Calculated properties

compound, space group, case, method, average distance from the Mo site to its 14 nearest neighbors [angstrom]
TaMo2W3Al2, C2, -, r2SCAN, 2.906
Mo8Al, #12, -, r2SCAN, 2.905
Mo16AgAu, #12, constrained to the Ta16AgAu lattice, r2SCAN, 3.041